{"compound": "magnesia", "system": "chromium incorporated on the magnesium sublattice (Cr_Mg), charge state 0, 4 unpaired spins", "method": "DFT-PBEsol", "distance from Cr to O (the 4 nearest O) [Å]": 2.09, "distance from Cr to O (the 5th to 6th nearest O) [Å]": 2.23}